{"formula": "GeAs (germanium monoarsenide)", "sg": "C2", "xc": "r²SCAN+D4", "average volume per atom [Å3/atom]": 23}
{"formula": "C5H10N2Cl2", "sg": "Pbcn", "xc": "r²SCAN+D4", "average volume per atom [Å3/atom]": 11}